First-principles data

crystal	symmetry	case	functional	remark	result
gas-phase reaction Ru(cyclo[CHCHCHCHN])(EtCp) + C6H5OH → Ru(OC6H5)(cyclo[CHCHCHCHN]) + EtCpH	-	second reactant: a molecular model of a phenolic hydroxyl; surface modeled: an oxidised carbon mask, or a resist; EtCpH: 1-ethylcyclopentadiene	ωB97X-D3(BJ)	the new group bends back onto the metal, which a surface may not allow	298 K reaction entropy at 1 bar 17.6 J/(mol K); zero-point vibrational energy contribution to the heat of reaction -7.7 kJ/mol
pristine m-WO3(001) surface	-	band of the antisymmetric Hf-Cl stretch of Cl bonded to Hf (one mode per cell) at the reacting site after the step HfCl4 → HfCl3* + Cl*, 1.1 nm² surface cell	r2SCAN+rVV10	not checked against measurements; the product may have lower forms	integrated IR absorption intensity per cell, polarised along the surface normal 18 km/mol
H migration (outward) at Al3Ti(110) (Al termination)	-	H adlayer of 10.0 atoms nm⁻² (7 per cell), least tightly bound atom moving from its most stable site in the top 2.15 Å back to the most stable site on the surface, others staying on the surface, no tunneling	rev-vdW-DF2 + harmonic transition-state theory	not checked against measurements	lg(k/s⁻¹) at 200 °C 11.8; lg(k/s⁻¹) at 300 °C 12.0; lg(k/s⁻¹) at 400 °C 12.2
Nb2N	P-31m	interstitial Be atom	PBEsol on r2SCAN geometries	not checked against measurements	dissolution energy of Be, referenced to bulk Be 2.04 eV
Si2CN4	Aea2	interstitial Fe atom	DD-RSH-CAM	a lower state may be missing; this method missed its lab check on levels	zero-phonon transition energy for hole capture by the q = +1 defect 3.78 eV; reorganisation energy λ for hole capture by a centre of charge +1 2.36 eV; mean phonon energy of the q → q + 1 hole-capture transition with q = +1 89 meV; Huang–Rhys factor (lower bound) for hole capture in the +1 charge state 26.5; classical hole capture barrier (q = +1) 0.21 eV; PL band maximum ħω_max for radiative capture of a VBM hole in charge state +1 1.42 eV
β-Si3N4(0001) surface terminated with 6.0 NH2 and 6.0 NH per nm²	-	band of the rock of CH3 bonded to N (mixed with the antisymmetric N-C stretch of CH3 bonded to N; the 4th highest in wavenumber of 4 such; one mode per cell) at the reacting site after the step N-H* + SiMe3(NMe2) → N-SiMe2(NMe2)* + CH4, 1.5 nm² surface cell	PBEsol	not checked against measurements; the product may have lower forms	integrated IR absorption intensity per cell, polarised along the surface normal 0.1 km/mol
the first transition state in the aqueous oxidation of the Si-Ge bond of Si(OH)3-Ge(SiH3)3 (a cluster model of SiGe) by peracetic acid	-	3 further explicit waters, etchant at 1 mol/L, multistep oxidation; at this point: Si-O forms and H transfer	ωB97M-V/SMD//B3LYP-D4	-	Si–Ge(leaving group) Wiberg bond index 0.83; intrinsic atomic orbital partial charge on the central silicon atom 1.58 e; IAO charge on the leaving Ge -0.38 e; Wiberg bond index of the forming Si–O bond 0.23
amorphous In-Ga-Zn-O (In:Ga:Zn = 4:2:3)	-	O atom (bonded to 1 In, 1 Ga and 1 Zn; 2.35 Å from the defect) at interstitial H (charge -1; as a hydroxyl; nearest metals Zn at 2.4 Å, In at 2.7 Å, In at 2.8 Å, In at 2.8 Å and Ga at 3.4 Å)	HSE06 on r2SCAN geometries	such values missed their lab check; a learned potential made the glass; it may ionize in a larger cell; metals trap two of the electrons, and in HSE06 such forms are almost never as stable as charge +1; includes a lasting rearrangement of the glass	¹⁷O C_Q 4.61 MHz
Pca2₁ Hf0.5Zr0.5O2 with 12.5% Ce on the cation sites	-	-2% biaxially strained (111) film, disorder represented by a single Hf14Zr14Ce4O64 SQS, concerted polarization flip along the tetragonal pathway	r²SCAN	not checked against measurements	barrier height for polarization switching 38.8 meV per formula unit; relative energy of the reversed state (initial state = 0, dopants not redistributed) 12.4 meV per formula unit; Ps = ΔP/2 along the c axis 49.8 μC/cm²
clean AlSb (110) facet	-	reaction PH2C(CH3)3(g) → PHC(CH3)3* + H* (dissociative adsorption; PHC(CH3)3 goes to the Al atom and H to the Sb atom) at two bonded surface atoms (bare Al and bare Sb), 1.61 nm² supercell	r2SCAN+rVV10	-	TS distance between the P and Al atoms that become bonded 2.38 Å; TS distance between the H and Sb atoms that become bonded 1.86 Å; transition-state interatomic distance of the P–H bond broken in the reaction 1.98 Å; minimum possible magnitude of the imaginary frequency at the saddle point 651 cm-1
wurtzite AlN with Zn on 16.7% of the cation sites and Hf on 16.7% of the cation sites	-	(0001) film at -3% biaxial strain, one quasi-random Al32Zn8Hf8N48 cell, lowest unconstrained path found for polarization reversal in 48 formula units	r2SCAN+rVV10	not checked against measurements	barrier height for polarization switching 70.0 meV per formula unit
AlH2* + NiCl2* -> AlH2Cl* + NiCl* on Al-terminated Ni2Al3 (10-11)	-	-	RPBE//rev-vdW-DF2	-	activation barrier with respect to the separately adsorbed reactants 0.82 eV
monoclinic HfO2	P21/c	Te on O's site, charge +2, on the O site with 3 Hf at 2.04 to 2.14 Å	r²SCAN	such values missed their lab check, which had only other elements; the frozen core may make Hf's shifts 10 to 20% too large	ΔEB(Hf 4f) w.r.t. perfect bulk (initial-state approx., 1 atom, 2.4 Å from defect center) 0.36 eV; ΔEB(Hf 4f) w.r.t. perfect bulk (initial-state approx., 1 atom, 2.5 Å from defect center) 0.54 eV; ΔEB(Hf 4f) w.r.t. perfect bulk (initial-state approx., 1 atom, 2.7 Å from defect center) 0.70 eV; ΔEB(Hf 4f) w.r.t. perfect bulk (initial-state approx., 1 atom, 3.3 Å from defect center) 0.47 eV
otherwise clean GaAs(111)A with the 2×2 reconstruction	-	reaction AsH3(g) + Cl* → AsH2* + HCl(g) (exchange with a surface group; the molecule's H atom bonds to the surface group's Cl atom, and the rest of the molecule stays on the surface) at a surface Ga atom, H on an adjacent As, 1.66 nm² surface cell	transition-state theory on RPBE//r2SCAN+rVV10	not checked against measurements	base-10 logarithm of the per-site rate (s⁻¹, per free site) of barrier crossing from the gas at 1 Torr and 400 °C -6.6; base-10 logarithm of the per-site rate (s⁻¹, per free site) of barrier crossing from the gas at 1 Torr and 550 °C -4.9; base-10 logarithm of the per-site rate (s⁻¹, per free site) of barrier crossing from the gas at 1 Torr and 700 °C -3.7
the product complex of the gas-phase protolysis Mo((CH3)3CN)2(N(CH3)2)2 + CH3CH(CH3)OH → Mo(CH3CH(CH3)O)((CH3)3CN)2(N(CH3)2) + HN(CH3)2	-	singlet	ωB97M-V//ωB97X-D3(BJ)	not checked against measurements	relative enthalpy at 298 K (vs. separated reactants) -72.1 kJ/mol
2×1-reconstructed Si0.5Ge0.5(100) surface, one Cl per dimer atom	-	etch step (*Ge)SiCl3 + Cl(g) → *Ge• + SiCl4(g) (Cl• breaking the last Si-Ge back bond, from the Si side; once the site has reacted with 2 Cl2), at a site where one Si atom starts bonded to Cl at 2.07, Cl at 2.07, Cl at 2.09, Cl at 2.68, Ge at 2.55 Å, 1.22 nm² cell	r2SCAN+rVV10	includes the strain of a crowded layer; one random arrangement of the alloy	silicon-chlorine distance in the transition-state geometry, for the bond that forms 2.94 Å; silicon-germanium distance in the transition-state geometry, for the bond that breaks 2.70 Å; lower bound on the imaginary frequency of the first-order saddle point 254 cm-1